Simulation summary

the aqueous cleavage of the Si-O bond of SiF3-OSi(OH)3 (a cluster model of SiO2) by water (helped by H3PO4), 3 further explicit waters, etchant at 1 mol/L, an alternative to the lowest path found, associative path
functional: ωB97M-V/SMD//B3LYP-D4
remark: this method missed its lab check; rough, as a constrained structure stands in for a saddle
Gibbs energy barrier at 25 °C (largest rise from the reactants or any minimum reached first): 43.9 kJ/mol

oxidation of the Si–Si bond in the silicon cluster model Si(SiH3)2(OH)–SiH3 by aqueous peracetic acid, extra explicit H2O: 3, etchant: 1 mol/L, reaction type: multistep oxidation
functional: LC-ωPBE-D3(BJ)/SMD//B3LYP-D4
remark: this method missed its lab check
Gibbs energy barrier at 25 °C (largest rise from the reactants or any minimum reached first): 104.7 kJ/mol
log10 of the Eyring rate per bond in s⁻¹ (25 °C, 1 mol/L of etchant): -5.6

aqueous cleavage of the Si-Si bond of Si(OSiH3)(SiH3)2-SiH3 (a cluster model of silicon under its native oxide) by water, in neat water with 3 additional explicit waters, associative route
functional: ωB97M-V/SMD//B3LYP-D4
remark: this method missed its lab check; a lower path may exist
Gibbs energy barrier at 25 °C (largest rise from the reactants or any minimum reached first): 107.3 kJ/mol
log10 of the Eyring rate per bond in s⁻¹ (25 °C, in pure water): -6.0

Si-O bond cleavage in Si(OH)3-OB(OH)2 (a borosilicate glass cluster model) by HF with H3O⁺ in aqueous solution, 3 additional explicit water molecules, 1 M preassociated etchant, associative pathway
functional: ωB97M-V/SMD//B3LYP-D4
remark: this method missed its lab check
Gibbs energy barrier at 25 °C (largest rise from the reactants or any minimum reached first): 57.1 kJ/mol
log10 of the Eyring rate per bond in s⁻¹ (25 °C, 1 mol/L of preassociated etchant): 2.8

cleavage of the Si-O bond in the hydrogen silsesquioxane model cluster SiH2(OH)-OSiH3 by aqueous H3PO4, associative pathway, 3 additional explicit waters, etchant concentration 1 mol/L
functional: PBE0-D3(BJ)/SMD//B3LYP-D4
remark: this method missed its lab check
Gibbs energy barrier at 25 °C (largest rise from the reactants or any minimum reached first): 64.1 kJ/mol
log10 of the Eyring rate per bond in s⁻¹ (25 °C, 1 mol/L of etchant): 1.6

the aqueous cleavage of the Si-Si bond of Si(OH)3-SiH2BH3⁻ (a cluster model of boron-doped silicon) by HF, 3 further explicit waters, etchant at 1 mol/L, associative path
functional: ωB97M-V/C-PCM//B3LYP-D4
remark: this method missed its lab check
Gibbs energy barrier at 25 °C (largest rise from the reactants or any minimum reached first): 178.7 kJ/mol
log10 of the Eyring rate per bond in s⁻¹ (25 °C, 1 mol/L of etchant): -18.5

the aqueous cleavage of the Si-N bond of Si(NH2)3-NH2 (a cluster model of silicon nitride) by acetic acid, 3 further explicit waters, etchant at 1 mol/L, associative path
functional: r²SCAN-D4/SMD//B3LYP-D4
remark: this method missed its lab check; ωB97M-V's Si-N barriers are far below those from measured etch rates
Gibbs energy barrier at 25 °C (largest rise from the reactants or any minimum reached first): 22.3 kJ/mol
log10 of the Eyring rate per bond in s⁻¹ (25 °C, 1 mol/L of etchant): 8.9

Si-C hydrolysis step in acidic wet etching of low-k OSG (modeled by the Si(OSiH3)2(OH)-CH3 cluster) with aqueous H3O⁺, dissociative route in 1 M etchant with 3 extra explicit solvent waters
functional: PBE0-D3(BJ)/SMD//B3LYP-D4
remark: this method missed its lab check; probably too high, as the hydronium must stay beside the bond
Gibbs energy barrier at 25 °C (largest rise from the reactants or any minimum reached first): 185.7 kJ/mol
log10 of the Eyring rate per bond in s⁻¹ (25 °C, 1 mol/L of etchant): -19.7

aqueous cleavage of the Ge-Ge bond of Ge(GeH3)(OH)2-GeH3 (a cluster model of germanium) by HF with HCl, 1 M pre-complexed etchant, +3 explicit H2O, associative route, alternative to the lowest route found
functional: LC-ωPBE-D3(BJ)/SMD//B3LYP-D4
remark: this method missed its lab check; ωB97M-V's barriers for Ge and SiGe are far above those from measured etch rates
Gibbs energy barrier at 25 °C (largest rise from the reactants or any minimum reached first): 160.3 kJ/mol

aqueous Nb-O scission with HF as the etching species (NbO(OH)2-ONbO(OH)2 cluster for Nb2O5), +3 explicit H₂O, c(etchant) = 1 mol/L, metal first coordinates the entering group, alternative to the most favorable path found
functional: ωB97M-V/C-PCM//B3LYP-D4
remark: this method missed its lab check; rough, as a constrained structure stands in for a saddle; the metal has fewer neighbors than in many solids, so may react far more easily than its film; the metal may hold too few waters; ωB97M-V's barriers on metals are below measured ones; forms with a further bridge, which can be much lower, were left out
Gibbs energy barrier at 25 °C (largest rise from the reactants or any minimum reached first): 93.6 kJ/mol

aqueous Si-O scission with NH3 as the etching species (Si(OSiH3)F2-OSiH3 cluster for SiO2), associative pathway, 3 additional explicit waters, etchant concentration 1 mol/L
functional: LC-ωPBE-D3(BJ)/SMD//B3LYP-D4
remark: this method missed its lab check
Gibbs energy barrier at 25 °C (largest rise from the reactants or any minimum reached first, even off the path): 64.8 kJ/mol
log10 of the Eyring rate per bond in s⁻¹ (25 °C, 1 mol/L of etchant): 1.4

oxidation by the HO2⁻ anion in water of the Ge-Si bond in a Ge(OSiH3)3-SiH3 cluster representing SiGe with a native oxide layer, extra explicit H2O: 3, etchant: 1 mol/L, reaction type: multistep oxidation
functional: r²SCAN-D4/SMD//B3LYP-D4
remark: this method missed its lab check; another path, with a much lower barrier, may be taken instead; ωB97M-V's barriers for Ge and SiGe are far above those from measured etch rates
Gibbs energy barrier at 25 °C (largest rise from the reactants or any minimum reached first): 27.3 kJ/mol
log10 of the Eyring rate per bond in s⁻¹ (25 °C, 1 mol/L of etchant): 8.0

aqueous Si-O scission with H2SO4 as the etching species (SiF3-OSiH3 cluster for SiO2), 3 additional explicit water molecules, 1 M preassociated etchant, associative pathway
functional: PBE0-D3(BJ)/SMD//B3LYP-D4
remark: this method missed its lab check
Gibbs energy barrier at 25 °C (largest rise from the reactants or any minimum reached first): 68.4 kJ/mol
log10 of the Eyring rate per bond in s⁻¹ (25 °C, 1 mol/L of preassociated etchant): 0.8

Ge wet-etch step modeled by Ge-Ge cleavage of the Ge(OH)3-GeH3 cluster with F⁻(aq), associative pathway, 3 additional explicit waters, etchant concentration 1 mol/L
functional: ωB97M-V/C-PCM//B3LYP-D4
remark: this method missed its lab check; ωB97M-V's barriers for Ge and SiGe are far above those from measured etch rates
Gibbs energy barrier at 25 °C (largest rise from the reactants or any minimum reached first): 112.5 kJ/mol
log10 of the Eyring rate per bond in s⁻¹ (25 °C, 1 mol/L of etchant): -6.9

Si(GeH3)3-H + CH3CO3H reaction in water (Si-H bond oxidation, SiGe cluster model), concerted oxidation with 3 additional explicit waters, etchant concentration 1 mol L⁻¹
functional: ωB97M-V/C-PCM//B3LYP-D4
remark: this method missed its lab check; B3LYP-D4 and ωB97M-V disagree, so the saddle may be misplaced; probably too high, as this functional overestimates saddles with a long O-O bond
Gibbs energy barrier at 25 °C (largest rise from the reactants or any minimum reached first): 157.2 kJ/mol
log10 of the Eyring rate per bond in s⁻¹ (25 °C, 1 mol/L of etchant): -14.7

aqueous cleavage of the Si-O bond of Si(OH)3-OSO2OH (a cluster model of SiO2 in sulfuric acid) by OH⁻, associative pathway, 3 additional explicit waters, etchant concentration 1 mol/L
functional: ωB97M-V/C-PCM//B3LYP-D4
remark: this method missed its lab check
Gibbs energy barrier at 25 °C (largest rise from the reactants or any minimum reached first): 49.2 kJ/mol
log10 of the Eyring rate per bond in s⁻¹ (25 °C, 1 mol/L of etchant): 4.2

aqueous Sn-O scission with HF2⁻ as the etching species (Sn(OH)3-OSn(OH)3 cluster for SnO2), no further explicit waters, etchant at 1 mol/L, a path on which the metal first binds the new group
functional: ωB97M-V/SMD//B3LYP-D4
remark: this method missed its lab check; the metal has fewer neighbors than in many solids, so may react far more easily than its film; the metal may hold too few waters; with so few waters the separated reactants lie too high, so the etchant seems too reactive; ωB97M-V's barriers on metals are below measured ones; forms with a further bridge, which can be much lower, were left out
Gibbs energy barrier at 25 °C (largest rise from the reactants or any minimum reached first, even off the path): 110.3 kJ/mol
log10 of the Eyring rate per bond in s⁻¹ (25 °C, 1 mol/L of etchant): -6.5

aqueous Al-O scission with OH⁻ as the etching species (Al(OH)2(H2O)-OAl(OH)2(H2O) cluster for Al2O3), 3 extra explicit H2O, [etchant] = 1 M, hydrolysis pathway
functional: DLPNO-CCSD(T)/CBS//B3LYP-D4 plus ωB97M-V/SMD solvation
remark: this method missed its lab check; the metal has fewer neighbors than in many solids, so may react far more easily than its film; the metal may hold too few waters; ωB97M-V's barriers on metals are below measured ones; forms with a further bridge, which can be much lower, were left out
Gibbs energy barrier at 25 °C (largest rise from the reactants or any minimum reached first): 32.1 kJ/mol
log10 of the Eyring rate per bond in s⁻¹ (25 °C, 1 mol/L of etchant): 7.2

aqueous In-O scission with NH3 as the etching species (In(OH)2(H2O)-OIn(OH)2(H2O) cluster for In2O3), with 3 extra explicit water molecules and 1 M etchant, route where the new group first attaches to the metal
functional: r²SCAN-D4/SMD//B3LYP-D4
remark: this method missed its lab check; the metal has fewer neighbors than in many solids, so may react far more easily than its film; the metal may hold too few waters; ωB97M-V's barriers on metals are below measured ones; forms with a further bridge, which can be much lower, were left out
Gibbs energy barrier at 25 °C (largest rise from the reactants or any minimum reached first): 40.2 kJ/mol
log10 of the Eyring rate per bond in s⁻¹ (25 °C, 1 mol/L of etchant): 5.8

the aqueous cleavage of the Si-Br bond of SiH3-Br by HF2⁻, 3 further explicit waters, etchant at 1 mol/L, an alternative to the lowest path found, associative path
functional: r²SCAN-D4/SMD//B3LYP-D4
remark: this method missed its lab check; rough, as a constrained structure stands in for a saddle
Gibbs energy barrier at 25 °C (largest rise from the reactants or any minimum reached first): 38.4 kJ/mol

the aqueous cleavage of the Si-H bond of Si(OH)3-H by OH⁻, 3 further explicit waters, etchant at 1 mol/L, associative path
functional: r²SCAN-D4/SMD//B3LYP-D4
remark: this method missed its lab check
Gibbs energy barrier at 25 °C (largest rise from the reactants or any minimum reached first): 51.0 kJ/mol
log10 of the Eyring rate per bond in s⁻¹ (25 °C, 1 mol/L of etchant): 3.9

the aqueous oxidation of the Si-Si bond of SiH2(OH)-Si(OH)3 (a cluster model of silicon) by HO2⁻, 3 further explicit waters, etchant at 1 mol/L, multistep oxidation
functional: LC-ωPBE-D3(BJ)/SMD//B3LYP-D4
remark: this method missed its lab check
Gibbs energy barrier at 25 °C (largest rise from the reactants or any minimum reached first): 53.9 kJ/mol
log10 of the Eyring rate per bond in s⁻¹ (25 °C, 1 mol/L of etchant): 3.3

aqueous Si-O scission with H2SO4 as the etching species (Si(OSiH3)F2-OSiH3 cluster for SiO2), 3 additional explicit water molecules, 1 M preassociated etchant, associative pathway
functional: ωB97M-V/SMD//B3LYP-D4
remark: this method missed its lab check
Gibbs energy barrier at 25 °C (largest rise from the reactants or any minimum reached first): 70.5 kJ/mol
log10 of the Eyring rate per bond in s⁻¹ (25 °C, 1 mol/L of preassociated etchant): 0.4

aqueous Si(NH2)3-OSiH3 + H3PO4 reaction (Si–O cleavage, silicon oxynitride cluster model), associative pathway, 3 additional explicit waters, etchant concentration 1 mol/L
functional: PBE0-D3(BJ)/SMD//B3LYP-D4
remark: this method missed its lab check; probably overstates the barrier, as another protonated group would leave first
Gibbs energy barrier at 25 °C (largest rise from the reactants or any minimum reached first, even off the path): 111.3 kJ/mol
log10 of the Eyring rate per bond in s⁻¹ (25 °C, 1 mol/L of etchant): -6.7

Si–N bond cleavage by HF together with H3O⁺ in the silicon nitride cluster model Si(OH)F2-NHSiH3 in aqueous solution, 3 additional explicit water molecules, 1 M preassociated etchant, associative pathway
functional: ωB97M-V/C-PCM//B3LYP-D4
remark: this method missed its lab check; ωB97M-V's Si-N barriers are far below those from measured etch rates
Gibbs energy barrier at 25 °C (largest rise from the reactants or any minimum reached first): 54.5 kJ/mol
log10 of the Eyring rate per bond in s⁻¹ (25 °C, 1 mol/L of preassociated etchant): 3.3

OH⁻-induced Si–N bond scission at the Si(NH2)2-NH unit of the silicon nitride model ring Si(NH2)2NH(SiH2NH)2 in water, explicit solvation by 3 further H2O, 1 mol dm⁻³ etchant, associative mechanism as an alternative to the lowest route found
functional: LC-ωPBE-D3(BJ)/SMD//B3LYP-D4
remark: this method missed its lab check; ωB97M-V's Si-N barriers are far below those from measured etch rates
Gibbs energy barrier at 25 °C (largest rise from the reactants or any minimum reached first): 69.7 kJ/mol

aqueous cleavage of the Si-C bond of Si(OH)3-CH2NH2 (a cluster model of a low-k film, as made or after a plasma) by HF, associative pathway, 3 additional explicit waters, etchant concentration 1 mol/L
functional: r²SCAN-D4/SMD//B3LYP-D4
remark: this method missed its lab check
Gibbs energy barrier at 25 °C (largest rise from the reactants or any minimum reached first): 114.3 kJ/mol
log10 of the Eyring rate per bond in s⁻¹ (25 °C, 1 mol/L of etchant): -7.2

Ge-O bond breaking by HF(aq) in a cluster model of germanium (GeH(GeH3)2-OH), associative pathway, 3 additional explicit waters, etchant concentration 1 mol/L
functional: LC-ωPBE-D3(BJ)/SMD//B3LYP-D4
remark: this method missed its lab check
Gibbs energy barrier at 25 °C (largest rise from the reactants or any minimum reached first): 64.0 kJ/mol
log10 of the Eyring rate per bond in s⁻¹ (25 °C, 1 mol/L of etchant): 1.6

reaction SiH(SiH3)2-SiH3 + F⁻ (Si-Si cleavage, aqueous, Si cluster model), direct reaction in 1 M etchant without forming an adduct, 3 extra explicit solvent waters
functional: ωB97M-V/C-PCM//B3LYP-D4
remark: this method missed its lab check
Gibbs energy barrier at 25 °C (largest rise from the reactants or any minimum reached first): 114.8 kJ/mol
log10 of the Eyring rate per bond in s⁻¹ (25 °C, 1 mol/L of etchant): -7.3

ring-opening reaction between aqueous OH⁻ and the strained-SiO2 model compound Si(OH)2O(SiH2O) via Si–O scission at Si(OH)2-O, explicit solvation by 3 further H2O, 1 mol dm⁻³ etchant, associative mechanism as an alternative to the lowest route found
functional: r²SCAN-D4/SMD//B3LYP-D4
remark: this method missed its lab check
Gibbs energy barrier at 25 °C (largest rise from the reactants or any minimum reached first): 38.7 kJ/mol

neutral aqueous hydrolysis of TiF3–OTi(OH)3 (a cluster mimicking TiO2) at the Ti–O bond, 3 extra explicit H2O, pure water, hydrolysis reaction
functional: PBE0-D3(BJ)/SMD//B3LYP-D4
remark: this method missed its lab check; the metal has fewer neighbors than in many solids, so may react far more easily than its film; the metal may hold too few waters; ωB97M-V's barriers on metals are below measured ones; forms with a further bridge, which can be much lower, were left out
Gibbs energy barrier at 25 °C (largest rise from the reactants or any minimum reached first): 52.5 kJ/mol
log10 of the Eyring rate per bond in s⁻¹ (25 °C, in pure water): 3.6

Si–O bond cleavage in Si(OH)F2-OSiH3 (SiO2 cluster model) by HF2⁻ and NH4⁺ in aqueous solution, 1 M pre-complexed etchant, +3 explicit H2O, associative route, alternative to the lowest route found
functional: r²SCAN-D4/SMD//B3LYP-D4
remark: this method missed its lab check
Gibbs energy barrier at 25 °C (largest rise from the reactants or any minimum reached first): 37.4 kJ/mol